DFT results

Calculations on C₆H₄Br₂O₂S (Pc, No. 7) with r²SCAN+D3(BJ)-ATM yield a conduction-band effective mass of 1.01 m_e. Calculations on cadmium metasilicate (CdSiO₃) (R3̄, No. 148) with GGA-PBEsol yield a density of 6.010 g/cm3, an average distance from each atom to its closest neighbor of 1.872 Å, an a-axis lattice constant of 4.893 Å, a c lattice constant of 15.07 Å and a mean distance between the cadmium site and the 3 closest atoms of 2.178 Å. When CdSiO3 (rhombic) is measured, the density is 4.93 g/cm³.